At the r2SCAN meta-GGA level, Mo substituting for Al at the Σ3 (111)[1-10] symmetric tilt grain boundary in CsCl-type RhAl (substituting on the most open Al site, one solute atom per 0.61 nm²) (remark: not checked against measurements) shows a segregation energy from a substitutional site in bulk RhAl (negative if bound) of -0.21 eV.